Simulation summary

the reaction Ru(dmpd)2* → Ru(dmpd)* + dmpd* on Ru(10-11), dmpd: 2,4-dimethylpentadienyl / rev-vdW-DF2 (remark: this method missed its lab check; the path may rise further; only an estimate, as no saddle converged) / intrinsic activation energy of the surface step, from the adsorbed reactant: 0.19 eV / transition-state energy referenced to the vapour-phase reactant: -1.63 eV
reaction Ni(iPr-amd)2* → Ni(iPr-amd)* + iPr-amd* on Ni/Si-terminated NiSi(111) precovered with 2.6 H per nm², 1.54 nm² cell, iPr-amd: N,N'-diisopropylacetamidinate / r2SCAN+rVV10//rev-vdW-DF2 (remark: the same calculation in rev-vdW-DF2 missed its lab check on clean surfaces' barriers; the layer rearranges into a higher form than its reference, and a lower one may exist) / intrinsic activation energy of the surface step, from the adsorbed reactant: 0.12 eV